Simulation summary

Q: What does r2SCAN meta-GGA give for an O atom (bonded to 2 In and 1 Zn; 3.16 Å from the defect) at an O vacancy (charge +2; the missing O was bonded to 1 In, 1 Ga and 2 Zn; nearest metals Zn at 2.0 Å, Ga at 2.1 Å, In at 2.3 Å, Zn at 2.8 Å and Zn at 3.0 Å) in amorphous In-Ga-Zn oxide (In:Ga:Zn = 5:1:6) (remark: not checked against measurements; a learned potential made the glass; without the cell's charged background, about 0.2 eV higher per unit of positive charge; with the core hole its sign may differ)?
A: The initial-state O 1s core-level binding energy shift relative to the O average in the defect-free film is -0.32 eV and the defect-induced initial-state shift in the O 1s binding energy of the same atom is 0.36 eV.

Task: estimate the r2SCAN meta-GGA result for an O atom (bonded to 1 In and 3 Ga; 2.83 Å from the defect) at an O vacancy holding one H (charge +1; as H on metal; the missing O was bonded to 1 In and 2 Ga; nearest metals Ga at 1.8 Å, In at 1.9 Å, Ga at 2.2 Å, Ga at 3.6 Å and Ga at 3.7 Å) in non-crystalline In–Ga–Zn oxide with [In]:[Ga]:[Zn] = 1:2:1 (remark: not checked against measurements; a learned potential made the glass; includes a lasting rearrangement of the glass; without the cell's charged background, about 0.2 eV higher per unit of positive charge; with the core hole its sign may differ).
Answer: initial-state O 1s core-level binding energy shift relative to the O average in the defect-free film -0.10 eV and defect-induced initial-state shift in the O 1s binding energy of the same atom -0.06 eV